Relaxed structures from a DFT study of Ru on Nb's site at the 1/2⟨111⟩ screw dislocation in Nb (Im-3m)

They can include metastable forms and reference structures, such as a clean host or a free molecule. Learned potentials proposed many of the starting structures, and made any amorphous part.

The defect in the dipole's cell (Nb404Ru), relaxed in PBEsol with the first 222 atoms held:
405
Lattice="20.0833 -20.8592 1.4861 20.0833 20.8592 -1.4861 0 0 8.5031" pbc="T T T"
Nb 20.99 17.399 -1.175
Nb 11.526 10.426 -0.655
Nb 15.645 8.146 -0.403
Nb 15.648 12.7 -0.422
Nb 23.69 12.772 -0.394
Nb 19.711 10.424 -0.332
Nb 19.703 15.042 -0.294
Nb 15.62 3.591 -0.241
Nb 6.013 5.881 -0.106
Nb 19.572 19.676 -0.13
Nb 15.473 -1.025 0.122
Nb 10.142 3.651 0.221
Nb 10.147 8.156 0.206
Nb 4.822 -1.022 0.353
Nb 26.31 12.783 0.428
Nb 14.277 5.873 0.534
Nb 14.278 10.423 0.451
Nb 11.457 -8.085 0.644
Nb 11.462 -3.385 0.558
Nb 18.362 8.129 0.621
Nb 18.365 12.718 0.604
Nb 22.359 15.099 0.624
Nb 8.775 1.329 0.714
Nb 4.669 3.598 0.686
Nb 18.322 17.317 0.713
Nb 7.535 -5.726 0.917
Nb 14.212 1.311 0.86
Nb 8.76 5.883 1.038
Nb 18.024 -5.757 1.225
Nb 3.562 -3.392 1.203
Nb 7.447 -1.036 1.178
Nb 18.022 -15.104 1.255
Nb 22.016 -12.722 1.275
Nb 18.009 -10.43 1.293
Nb 14.088 -3.372 1.294
Nb 12.903 8.155 1.34
Nb 26.103 -10.428 1.428
Nb 14.072 -8.076 1.438
Nb 3.401 1.272 1.47
Nb 12.898 3.611 1.486
Nb 17.011 10.423 1.508
Nb 24.991 15.132 1.475
Nb 17.003 5.857 1.586
Nb 21.047 12.747 1.558
Nb 17.01 14.989 1.551
Nb 10.148 -5.739 1.67
Nb 10.145 -1.034 1.655
Nb 20.99 17.399 1.659
Nb 7.389 3.617 1.793
Nb 20.809 -19.681 2.008
Nb 6.207 -3.37 2.03
Nb 16.736 -3.391 2.119
Nb 12.847 -1.041 2.131
Nb 20.678 -15.047 2.173
Nb 20.67 -10.429 2.211
Nb 11.53 5.879 2.225
Nb 11.526 10.426 2.18
Nb 16.691 -12.777 2.273
Nb 24.733 -12.705 2.3
Nb 16.692 -8.084 2.259
Nb 2.158 -1.094 2.29
Nb 12.761 -5.727 2.421
Nb 6.077 1.315 2.434
Nb 15.645 8.146 2.431
Nb 15.648 12.7 2.413
Nb 23.69 12.772 2.44
Nb 28.855 -10.43 2.534
Nb 19.711 10.424 2.502
Nb 19.703 15.042 2.541
Nb 11.511 1.324 2.578
Nb 15.62 3.591 2.593
Nb 8.84 -8.084 2.707
Nb 6.013 5.881 2.729
Nb 19.572 19.676 2.705
Nb 8.831 -3.384 2.768
Nb 15.473 -1.025 2.956
Nb 10.147 8.156 3.04
Nb 19.392 -17.403 3.054
Nb 19.336 -8.107 3.14
Nb 10.142 3.651 3.055
Nb 23.371 -14.994 3.162
Nb 19.334 -12.752 3.156
Nb 23.37 -10.428 3.205
Nb 15.388 -5.726 3.211
Nb 4.822 -1.022 3.187
Nb 15.38 -10.431 3.275
Nb 14.278 10.423 3.285
Nb 26.31 12.783 3.262
Nb 27.473 -12.699 3.39
Nb 11.462 -3.385 3.392
Nb 14.277 5.873 3.369
Nb 18.365 12.718 3.439
Nb 11.457 -8.085 3.478
Nb 8.775 1.329 3.548
Nb 4.669 3.598 3.52
Nb 18.362 8.129 3.456
Nb 22.359 15.099 3.459
Nb 18.322 17.317 3.547
Nb 14.212 1.311 3.694
Nb 7.535 -5.726 3.752
Nb 8.76 5.883 3.872
Nb 22.059 -17.322 4
Nb 3.562 -3.392 4.038
Nb 7.447 -1.036 4.012
Nb 18.022 -15.104 4.089
Nb 22.016 -12.722 4.109
Nb 18.009 -10.43 4.128
Nb 18.024 -5.757 4.059
Nb 14.088 -3.372 4.128
Nb 12.903 8.155 4.175
Nb 26.103 -10.428 4.262
Nb 14.072 -8.076 4.272
Nb 3.401 1.272 4.305
Nb 12.898 3.611 4.321
Nb 17.011 10.423 4.342
Nb 24.991 15.132 4.309
Nb 17.003 5.857 4.421
Nb 21.047 12.747 4.392
Nb 17.01 14.989 4.386
Nb 10.148 -5.739 4.504
Nb 10.145 -1.034 4.489
Nb 20.99 17.399 4.494
Nb 7.389 3.617 4.627
Nb 20.809 -19.681 4.843
Nb 6.207 -3.37 4.864
Nb 20.678 -15.047 5.007
Nb 20.67 -10.429 5.046
Nb 16.736 -3.391 4.953
Nb 12.847 -1.041 4.966
Nb 11.526 10.426 5.014
Nb 16.691 -12.777 5.107
Nb 24.733 -12.705 5.135
Nb 16.692 -8.084 5.093
Nb 2.158 -1.094 5.124
Nb 11.53 5.879 5.059
Nb 15.648 12.7 5.247
Nb 12.761 -5.727 5.255
Nb 6.077 1.315 5.268
Nb 15.645 8.146 5.265
Nb 19.711 10.424 5.336
Nb 23.69 12.772 5.275
Nb 28.855 -10.43 5.368
Nb 11.511 1.324 5.412
Nb 15.62 3.591 5.428
Nb 19.703 15.042 5.375
Nb 8.84 -8.084 5.541
Nb 19.572 19.676 5.539
Nb 8.831 -3.384 5.602
Nb 6.013 5.881 5.563
Nb 15.473 -1.025 5.79
Nb 19.392 -17.404 5.888
Nb 10.142 3.651 5.89
Nb 10.147 8.156 5.874
Nb 23.371 -14.994 5.996
Nb 19.334 -12.752 5.99
Nb 23.37 -10.427 6.039
Nb 19.336 -8.107 5.975
Nb 15.388 -5.726 6.045
Nb 4.822 -1.022 6.022
Nb 15.38 -10.431 6.11
Nb 14.278 10.423 6.12
Nb 26.31 12.783 6.096
Nb 27.473 -12.699 6.225
Nb 11.462 -3.385 6.226
Nb 14.277 5.873 6.203
Nb 11.457 -8.085 6.313
Nb 18.362 8.129 6.29
Nb 18.365 12.718 6.273
Nb 22.359 15.099 6.293
Nb 8.775 1.329 6.382
Nb 4.669 3.598 6.355
Nb 18.322 17.317 6.382
Nb 14.212 1.311 6.529
Nb 7.535 -5.726 6.586
Nb 8.76 5.883 6.706
Nb 22.059 -17.322 6.834
Nb 7.447 -1.036 6.847
Nb 18.022 -15.104 6.923
Nb 22.016 -12.722 6.943
Nb 18.024 -5.757 6.894
Nb 3.562 -3.392 6.872
Nb 18.009 -10.43 6.962
Nb 14.088 -3.372 6.962
Nb 12.903 8.155 7.009
Nb 26.103 -10.428 7.097
Nb 14.072 -8.075 7.106
Nb 3.401 1.272 7.139
Nb 24.991 15.132 7.143
Nb 12.898 3.611 7.155
Nb 17.011 10.423 7.177
Nb 21.047 12.747 7.226
Nb 17.01 14.989 7.22
Nb 10.148 -5.739 7.339
Nb 10.145 -1.034 7.324
Nb 17.003 5.857 7.255
Nb 7.389 3.617 7.461
Nb 20.809 -19.681 7.677
Nb 6.207 -3.37 7.699
Nb 20.678 -15.047 7.841
Nb 16.736 -3.391 7.787
Nb 12.847 -1.041 7.8
Nb 16.691 -12.777 7.942
Nb 20.67 -10.429 7.88
Nb 16.692 -8.084 7.927
Nb 11.53 5.879 7.894
Nb 24.733 -12.705 7.969
Nb 2.158 -1.094 7.958
Nb 12.761 -5.727 8.089
Nb 6.077 1.315 8.103
Nb 28.855 -10.43 8.202
Nb 11.511 1.324 8.247
Nb 8.84 -8.084 8.375
Nb 8.831 -3.384 8.437
Nb 19.392 -17.403 8.723
Nb 23.371 -14.994 8.831
Nb 19.334 -12.752 8.824
Nb 19.336 -8.107 8.809
Nb 15.38 -10.431 8.944
Nb 23.37 -10.427 8.874
Nb 15.388 -5.726 8.88
Nb 27.473 -12.699 9.059
Nb 22.059 -17.322 9.669
Nb 27.617 10.422 -0.592
Nb 23.691 8.076 -0.381
Nb 19.701 5.806 -0.262
Nb 19.573 1.176 -0.068
Nb 34.167 3.361 -0.146
Nb 30.151 1.039 0.234
Nb 30.228 5.719 0.215
Nb 27.483 -3.594 0.383
Nb 36.976 -1.276 0.41
Nb 26.31 8.064 0.446
Nb 26.31 3.339 0.575
Nb 22.373 10.425 0.587
Nb 32.916 1.033 0.698
Nb 36.818 3.386 0.677
Nb 22.361 5.751 0.654
Nb 31.62 -5.885 0.839
Nb 18.318 3.532 0.762
Nb 22.253 1.091 0.85
Nb 26.186 -1.274 0.992
Nb 18.142 -1.095 1.014
Nb 32.839 5.713 0.965
Nb 22.075 -3.535 1.113
Nb 35.709 -3.599 1.192
Nb 31.591 -1.313 1.161
Nb 28.926 8.067 1.238
Nb 22.02 -8.133 1.258
Nb 26.105 -5.869 1.342
Nb 28.909 3.374 1.334
Nb 12.907 12.697 1.323
Nb 25.003 10.425 1.439
Nb 14.07 -12.792 1.452
Nb 35.552 1.016 1.529
Nb 24.991 5.718 1.505
Nb 21.045 8.102 1.573
Nb 10.148 -10.436 1.683
Nb 30.232 -8.159 1.671
Nb 30.243 -3.663 1.66
Nb 20.993 3.45 1.7
Nb 24.91 1.031 1.753
Nb 16.894 1.267 1.821
Nb 20.822 -1.179 1.94
Nb 31.537 3.366 1.949
Nb 34.368 -5.882 1.983
Nb 31.542 8.076 2.008
Nb 20.685 -5.811 2.139
Nb 24.769 -3.589 2.114
Nb 28.886 -1.355 2.145
Nb 27.618 10.422 2.243
Nb 24.738 -8.149 2.281
Nb 34.299 -1.317 2.28
Nb 27.617 5.701 2.294
Nb 38.222 1.088 2.424
Nb 12.764 -10.435 2.472
Nb 28.849 -5.88 2.485
Nb 27.554 1.024 2.512
Nb 23.69 8.078 2.456
Nb 23.656 3.384 2.592
Nb 19.701 5.806 2.572
Nb 34.172 3.363 2.686
Nb 19.572 1.176 2.764
Nb 32.991 -3.619 2.919
Nb 23.507 -1.264 2.882
Nb 19.401 -3.457 3.006
Nb 23.381 -5.858 3.125
Nb 30.224 1.023 3.064
Nb 30.237 5.731 3.056
Nb 15.386 -15.14 3.24
Nb 27.481 -3.611 3.224
Nb 36.981 -1.277 3.244
Nb 26.311 8.066 3.278
Nb 27.477 -8.157 3.371
Nb 26.299 3.35 3.419
Nb 22.373 10.425 3.42
Nb 32.933 1.031 3.535
Nb 36.821 3.387 3.511
Nb 22.359 5.749 3.488
Nb 18.317 3.532 3.596
Nb 31.622 -5.887 3.675
Nb 22.242 1.089 3.693
Nb 26.185 -1.295 3.845
Nb 18.141 -1.095 3.848
Nb 32.844 5.715 3.798
Nb 22.073 -3.531 3.944
Nb 35.71 -3.6 4.027
Nb 31.608 -1.332 4.002
Nb 22.019 -8.133 4.093
Nb 28.923 8.07 4.073
Nb 26.108 -5.872 4.177
Nb 28.911 3.359 4.163
Nb 12.907 12.697 4.157
Nb 14.071 -12.791 4.286
Nb 24.991 5.72 4.337
Nb 25.004 10.424 4.274
Nb 35.56 1.017 4.362
Nb 21.045 8.101 4.409
Nb 10.149 -10.436 4.517
Nb 30.234 -8.16 4.507
Nb 30.239 -3.654 4.493
Nb 20.989 3.451 4.535
Nb 24.927 1.026 4.59
Nb 16.892 1.268 4.656
Nb 34.37 -5.886 4.819
Nb 20.816 -1.182 4.775
Nb 31.545 3.38 4.784
Nb 31.54 8.075 4.843
Nb 24.766 -3.594 4.941
Nb 20.685 -5.81 4.974
Nb 28.873 -1.316 4.969
Nb 24.738 -8.148 5.117
Nb 34.301 -1.32 5.117
Nb 27.621 5.704 5.132
Nb 27.619 10.421 5.077
Nb 12.764 -10.433 5.306
Nb 28.852 -5.88 5.321
Nb 38.222 1.088 5.259
Nb 23.689 8.078 5.29
Nb 23.651 3.377 5.427
Nb 19.7 5.805 5.407
Nb 27.554 1.026 5.484
Nb 34.171 3.364 5.52
Nb 19.572 1.176 5.598
Nb 23.507 -1.257 5.722
Nb 32.988 -3.619 5.756
Nb 19.4 -3.456 5.841
Nb 30.262 1.031 5.892
Nb 30.233 5.727 5.883
Nb 23.382 -5.859 5.961
Nb 15.388 -15.139 6.076
Nb 27.488 -3.596 6.057
Nb 36.977 -1.278 6.079
Nb 26.309 8.06 6.114
Nb 27.478 -8.155 6.207
Nb 26.286 3.362 6.255
Nb 36.819 3.388 6.347
Nb 22.361 5.747 6.324
Nb 22.374 10.424 6.255
Nb 32.942 1.033 6.368
Nb 18.317 3.533 6.431
Nb 31.618 -5.879 6.508
Nb 22.242 1.09 6.524
Nb 32.841 5.717 6.633
Nb 26.171 -1.298 6.676
Nb 18.141 -1.094 6.683
Nb 22.079 -3.532 6.78
Nb 31.583 -1.327 6.844
Nb 22.021 -8.131 6.927
Nb 35.709 -3.601 6.863
Nb 28.926 8.071 6.904
Nb 26.107 -5.866 7.011
Nb 28.893 3.351 7.016
Nb 12.907 12.696 6.991
Nb 14.071 -12.79 7.122
Nb 25.004 10.424 7.108
Nb 35.557 1.018 7.198
Nb 24.994 5.71 7.178
Nb 21.045 8.101 7.242
Nb 30.233 -8.157 7.341
Nb 30.228 -3.64 7.328
Nb 10.149 -10.434 7.352
Nb 24.94 1.023 7.434
Nb 20.989 3.449 7.369
Nb 16.892 1.267 7.49
Nb 20.817 -1.181 7.607
Nb 31.533 3.371 7.623
Nb 34.367 -5.882 7.652
Nb 31.539 8.074 7.679
Nb 20.685 -5.809 7.809
Nb 24.773 -3.579 7.783
Nb 28.825 -1.256 7.797
Nb 24.739 -8.147 7.951
Nb 34.294 -1.316 7.952
Nb 27.617 5.71 7.966
Nb 12.764 -10.434 8.14
Nb 38.222 1.089 8.093
Nb 28.85 -5.874 8.153
Ru 27.486 1.073 8.249
Nb 23.651 3.383 8.26
Nb 32.984 -3.614 8.587
Nb 23.501 -1.262 8.553
Nb 19.399 -3.456 8.675
Nb 23.382 -5.856 8.792
Nb 15.387 -15.139 8.91
Nb 27.478 -8.155 9.04

The defect in the dipole's cell (Nb404Ru), relaxed in PBEsol with the first 222 atoms held:
405
Lattice="20.0833 -20.8592 1.4861 20.0833 20.8592 -1.4861 0 0 8.5031" pbc="T T T"
Nb 20.99 17.399 -1.175
Nb 27.617 10.427 -0.593
Nb 15.645 8.146 -0.403
Nb 23.69 12.772 -0.394
Nb 19.699 5.807 -0.261
Nb 19.711 10.424 -0.332
Nb 19.703 15.042 -0.294
Nb 15.62 3.591 -0.241
Nb 6.013 5.881 -0.106
Nb 15.473 -1.025 0.122
Nb 10.142 3.651 0.221
Nb 10.147 8.156 0.206
Nb 4.822 -1.022 0.353
Nb 26.31 12.783 0.428
Nb 14.277 5.873 0.534
Nb 11.457 -8.085 0.644
Nb 11.462 -3.385 0.558
Nb 18.362 8.129 0.621
Nb 22.372 10.425 0.586
Nb 18.365 12.718 0.604
Nb 22.359 15.099 0.624
Nb 8.775 1.329 0.714
Nb 4.669 3.598 0.686
Nb 18.316 3.533 0.764
Nb 7.535 -5.726 0.917
Nb 14.212 1.311 0.86
Nb 8.76 5.883 1.038
Nb 18.024 -5.757 1.225
Nb 3.562 -3.392 1.203
Nb 7.447 -1.036 1.178
Nb 18.022 -15.104 1.255
Nb 22.016 -12.722 1.275
Nb 18.009 -10.43 1.293
Nb 14.088 -3.372 1.294
Nb 12.903 8.155 1.34
Nb 14.072 -8.076 1.438
Nb 25.001 10.426 1.438
Nb 3.401 1.272 1.47
Nb 12.898 3.611 1.486
Nb 17.011 10.423 1.508
Nb 24.991 15.132 1.475
Nb 17.003 5.857 1.586
Nb 21.045 8.102 1.573
Nb 21.047 12.747 1.558
Nb 10.149 -10.432 1.682
Nb 10.148 -5.739 1.67
Nb 10.145 -1.034 1.655
Nb 20.99 17.399 1.659
Nb 16.892 1.268 1.823
Nb 7.389 3.617 1.793
Nb 20.809 -19.681 2.008
Nb 6.207 -3.37 2.03
Nb 16.736 -3.391 2.119
Nb 12.847 -1.041 2.131
Nb 20.678 -15.047 2.173
Nb 20.67 -10.429 2.211
Nb 11.53 5.879 2.225
Nb 27.617 10.427 2.242
Nb 16.691 -12.777 2.273
Nb 24.733 -12.705 2.3
Nb 16.692 -8.084 2.259
Nb 2.158 -1.094 2.29
Nb 12.761 -5.727 2.421
Nb 6.077 1.315 2.434
Nb 15.645 8.146 2.431
Nb 23.69 12.772 2.44
Nb 12.764 -10.432 2.472
Nb 19.711 10.424 2.502
Nb 19.703 15.042 2.541
Nb 11.511 1.324 2.578
Nb 15.62 3.591 2.593
Nb 19.699 5.807 2.573
Nb 8.84 -8.084 2.707
Nb 6.013 5.881 2.729
Nb 8.831 -3.384 2.768
Nb 15.473 -1.025 2.956
Nb 10.147 8.156 3.04
Nb 19.392 -17.403 3.054
Nb 19.336 -8.107 3.14
Nb 10.142 3.651 3.055
Nb 23.371 -14.994 3.162
Nb 19.334 -12.752 3.156
Nb 15.388 -5.726 3.211
Nb 4.822 -1.022 3.187
Nb 15.38 -10.431 3.275
Nb 26.31 12.783 3.262
Nb 27.473 -12.699 3.39
Nb 11.462 -3.385 3.392
Nb 14.277 5.873 3.369
Nb 22.372 10.425 3.42
Nb 18.365 12.718 3.439
Nb 11.457 -8.085 3.478
Nb 8.775 1.329 3.548
Nb 4.669 3.598 3.52
Nb 18.362 8.129 3.456
Nb 22.359 15.099 3.459
Nb 18.316 3.533 3.599
Nb 14.212 1.311 3.694
Nb 7.535 -5.726 3.752
Nb 8.76 5.883 3.872
Nb 22.059 -17.322 4
Nb 3.562 -3.392 4.038
Nb 7.447 -1.036 4.012
Nb 18.022 -15.104 4.089
Nb 22.016 -12.722 4.109
Nb 18.009 -10.43 4.128
Nb 18.024 -5.757 4.059
Nb 14.088 -3.372 4.128
Nb 12.903 8.155 4.175
Nb 14.072 -8.076 4.272
Nb 3.401 1.272 4.305
Nb 12.898 3.611 4.321
Nb 17.011 10.423 4.342
Nb 25.001 10.426 4.272
Nb 24.991 15.132 4.309
Nb 17.003 5.857 4.421
Nb 21.044 8.102 4.407
Nb 21.047 12.747 4.392
Nb 10.149 -10.432 4.517
Nb 10.148 -5.739 4.504
Nb 10.145 -1.034 4.489
Nb 20.99 17.399 4.494
Nb 7.389 3.617 4.627
Nb 16.892 1.268 4.657
Nb 20.809 -19.681 4.843
Nb 6.207 -3.37 4.864
Nb 20.678 -15.047 5.007
Nb 20.67 -10.429 5.046
Nb 16.736 -3.391 4.953
Nb 12.847 -1.041 4.966
Nb 16.691 -12.777 5.107
Nb 24.733 -12.705 5.135
Nb 16.692 -8.084 5.093
Nb 2.158 -1.094 5.124
Nb 11.53 5.879 5.059
Nb 27.617 10.427 5.076
Nb 12.764 -10.432 5.306
Nb 12.761 -5.727 5.255
Nb 6.077 1.315 5.268
Nb 15.645 8.146 5.265
Nb 19.711 10.424 5.336
Nb 23.69 12.772 5.275
Nb 11.511 1.324 5.412
Nb 15.62 3.591 5.428
Nb 19.699 5.807 5.407
Nb 19.703 15.042 5.375
Nb 8.84 -8.084 5.541
Nb 8.831 -3.384 5.602
Nb 6.013 5.881 5.563
Nb 15.473 -1.025 5.79
Nb 19.392 -17.404 5.888
Nb 10.142 3.651 5.89
Nb 10.147 8.156 5.874
Nb 23.371 -14.994 5.996
Nb 19.334 -12.752 5.99
Nb 19.336 -8.107 5.975
Nb 15.388 -5.726 6.045
Nb 4.822 -1.022 6.022
Nb 15.38 -10.431 6.11
Nb 26.31 12.783 6.096
Nb 27.473 -12.699 6.225
Nb 11.462 -3.385 6.226
Nb 14.277 5.873 6.203
Nb 11.457 -8.085 6.313
Nb 18.362 8.129 6.29
Nb 22.372 10.425 6.254
Nb 18.365 12.718 6.273
Nb 22.359 15.099 6.293
Nb 8.775 1.329 6.382
Nb 18.316 3.533 6.433
Nb 4.669 3.598 6.355
Nb 14.212 1.311 6.529
Nb 7.535 -5.726 6.586
Nb 8.76 5.883 6.706
Nb 22.059 -17.322 6.834
Nb 7.447 -1.036 6.847
Nb 18.022 -15.104 6.923
Nb 22.016 -12.722 6.943
Nb 18.024 -5.757 6.894
Nb 3.562 -3.392 6.872
Nb 18.009 -10.43 6.962
Nb 14.088 -3.372 6.962
Nb 12.903 8.155 7.009
Nb 14.072 -8.075 7.106
Nb 3.401 1.272 7.139
Nb 25.001 10.426 7.107
Nb 24.991 15.132 7.143
Nb 12.898 3.611 7.155
Nb 21.045 8.102 7.242
Nb 17.011 10.423 7.177
Nb 21.047 12.747 7.226
Nb 10.148 -5.739 7.339
Nb 10.145 -1.034 7.324
Nb 17.003 5.857 7.255
Nb 10.149 -10.432 7.351
Nb 16.892 1.268 7.491
Nb 7.389 3.617 7.461
Nb 20.809 -19.681 7.677
Nb 6.207 -3.37 7.699
Nb 20.678 -15.047 7.841
Nb 16.736 -3.391 7.787
Nb 12.847 -1.041 7.8
Nb 16.691 -12.777 7.942
Nb 20.67 -10.429 7.88
Nb 16.692 -8.084 7.927
Nb 11.53 5.879 7.894
Nb 24.733 -12.705 7.969
Nb 2.158 -1.094 7.958
Nb 12.764 -10.432 8.14
Nb 12.761 -5.727 8.089
Nb 6.077 1.315 8.103
Nb 11.511 1.324 8.247
Nb 8.84 -8.084 8.375
Nb 8.831 -3.384 8.437
Nb 19.392 -17.403 8.723
Nb 23.371 -14.994 8.831
Nb 19.334 -12.752 8.824
Nb 19.336 -8.107 8.809
Nb 15.38 -10.431 8.944
Nb 15.388 -5.726 8.88
Nb 27.473 -12.699 9.059
Nb 22.059 -17.322 9.669
Nb 11.526 10.428 -0.657
Nb 23.689 8.08 -0.379
Nb 15.648 12.705 -0.425
Nb 23.65 3.384 -0.24
Nb 34.168 3.359 -0.152
Nb 19.575 1.177 -0.068
Nb 19.571 19.677 -0.128
Nb 30.21 0.991 0.239
Nb 30.235 5.722 0.213
Nb 27.495 -3.574 0.374
Nb 36.976 -1.277 0.408
Nb 26.31 8.07 0.443
Nb 14.277 10.428 0.449
Nb 26.293 3.366 0.585
Nb 32.915 1.028 0.703
Nb 36.817 3.383 0.676
Nb 22.358 5.753 0.654
Nb 18.32 17.319 0.713
Nb 31.619 -5.881 0.831
Nb 22.253 1.087 0.86
Nb 26.169 -1.317 1.037
Nb 18.143 -1.094 1.016
Nb 32.845 5.719 0.96
Nb 22.077 -3.532 1.117
Nb 31.583 -1.348 1.133
Nb 35.705 -3.593 1.189
Nb 28.924 8.074 1.236
Nb 22.02 -8.133 1.258
Nb 26.114 -5.876 1.344
Nb 28.917 3.361 1.322
Nb 12.908 12.696 1.32
Nb 26.103 -10.427 1.428
Nb 14.071 -12.79 1.45
Nb 35.553 1.014 1.527
Nb 24.994 5.721 1.506
Nb 17.006 14.994 1.549
Nb 30.232 -8.155 1.668
Nb 30.247 -3.666 1.674
Nb 20.991 3.451 1.705
Nb 24.922 1.022 1.755
Nb 20.816 -1.181 1.946
Nb 34.362 -5.878 1.979
Nb 31.547 3.375 1.952
Nb 31.541 8.077 2.006
Nb 20.687 -5.81 2.14
Nb 24.776 -3.592 2.123
Nb 28.857 -1.324 2.068
Nb 11.527 10.425 2.177
Nb 24.739 -8.148 2.283
Nb 34.297 -1.315 2.278
Nb 27.621 5.716 2.293
Nb 38.221 1.088 2.424
Nb 15.651 12.702 2.409
Nb 28.854 -10.428 2.532
Nb 28.852 -5.878 2.487
Nb 23.69 8.079 2.454
Nb 27.541 1.037 2.563
Nb 23.644 3.389 2.595
Nb 34.168 3.36 2.68
Nb 19.571 19.676 2.706
Nb 19.571 1.177 2.766
Nb 32.984 -3.614 2.91
Nb 23.491 -1.269 2.9
Nb 19.397 -3.457 3.007
Nb 30.234 5.729 3.046
Nb 23.384 -5.858 3.125
Nb 30.219 1.006 3.077
Nb 15.389 -15.141 3.238
Nb 23.371 -10.426 3.206
Nb 27.495 -3.601 3.223
Nb 36.977 -1.276 3.243
Nb 26.311 8.072 3.278
Nb 14.278 10.426 3.285
Nb 27.482 -8.157 3.373
Nb 26.29 3.372 3.42
Nb 32.929 1.03 3.536
Nb 36.818 3.385 3.51
Nb 22.356 5.753 3.49
Nb 18.319 17.318 3.548
Nb 31.621 -5.891 3.673
Nb 22.248 1.089 3.696
Nb 32.846 5.719 3.795
Nb 26.187 -1.314 3.867
Nb 18.14 -1.094 3.85
Nb 35.707 -3.598 4.023
Nb 22.072 -3.535 3.953
Nb 31.573 -1.337 3.974
Nb 22.02 -8.131 4.094
Nb 28.926 8.074 4.071
Nb 26.109 -5.88 4.173
Nb 28.923 3.373 4.163
Nb 12.907 12.698 4.151
Nb 14.072 -12.789 4.285
Nb 26.104 -10.427 4.264
Nb 24.993 5.722 4.337
Nb 35.552 1.014 4.363
Nb 17.005 14.993 4.384
Nb 30.236 -8.162 4.504
Nb 30.237 -3.643 4.508
Nb 20.989 3.45 4.541
Nb 24.913 1.02 4.593
Nb 34.364 -5.881 4.816
Nb 20.815 -1.182 4.78
Nb 31.55 3.374 4.779
Nb 31.542 8.077 4.842
Nb 20.687 -5.809 4.975
Nb 24.771 -3.585 4.956
Nb 11.527 10.427 5.013
Nb 24.74 -8.148 5.117
Nb 28.863 -1.344 5.069
Nb 34.297 -1.318 5.105
Nb 27.624 5.715 5.131
Nb 15.648 12.702 5.244
Nb 28.859 -5.874 5.323
Nb 38.22 1.088 5.259
Nb 23.691 8.077 5.29
Nb 28.855 -10.428 5.368
Nb 27.525 1.057 5.392
Nb 23.649 3.382 5.432
Nb 34.169 3.362 5.517
Nb 19.57 19.676 5.541
Nb 19.571 1.177 5.602
Nb 32.974 -3.613 5.749
Nb 23.498 -1.266 5.727
Nb 19.396 -3.457 5.843
Nb 30.215 1.018 5.914
Nb 30.238 5.724 5.881
Nb 23.373 -10.424 6.04
Nb 23.389 -5.856 5.961
Nb 15.389 -15.14 6.072
Nb 27.485 -3.617 6.056
Nb 36.976 -1.276 6.079
Nb 26.313 8.068 6.113
Nb 14.279 10.424 6.118
Nb 27.483 -8.151 6.21
Nb 26.297 3.364 6.263
Nb 36.817 3.385 6.345
Nb 22.359 5.75 6.324
Nb 32.921 1.02 6.369
Nb 18.318 17.318 6.382
Nb 31.62 -5.889 6.507
Nb 22.249 1.084 6.531
Nb 32.845 5.719 6.631
Nb 26.211 -1.328 6.716
Nb 18.141 -1.093 6.685
Nb 22.073 -3.532 6.782
Nb 31.564 -1.338 6.811
Nb 22.021 -8.13 6.928
Nb 35.701 -3.595 6.856
Nb 28.926 8.075 6.904
Nb 26.116 -5.868 7.017
Nb 28.924 3.36 7.005
Nb 12.906 12.7 6.988
Nb 14.072 -12.79 7.119
Nb 26.105 -10.425 7.098
Nb 35.55 1.015 7.196
Nb 24.997 5.715 7.172
Nb 17.006 14.993 7.218
Nb 30.235 -8.156 7.34
Nb 30.209 -3.597 7.344
Nb 24.934 1.014 7.431
Nb 20.991 3.45 7.374
Nb 34.363 -5.88 7.647
Nb 20.818 -1.183 7.616
Nb 31.547 3.363 7.622
Nb 31.54 8.076 7.674
Nb 20.687 -5.809 7.809
Nb 24.77 -3.589 7.79
Ru 28.839 -1.376 7.833
Nb 34.287 -1.315 7.938
Nb 24.74 -8.145 7.951
Nb 27.622 5.715 7.965
Nb 38.219 1.088 8.093
Nb 28.855 -10.426 8.202
Nb 28.858 -5.861 8.154
Nb 27.579 0.969 8.231
Nb 32.978 -3.608 8.572
Nb 23.505 -1.27 8.559
Nb 19.399 -3.458 8.676
Nb 23.387 -5.859 8.798
Nb 15.388 -15.141 8.907
Nb 23.371 -10.427 8.874
Nb 27.478 -8.154 9.042
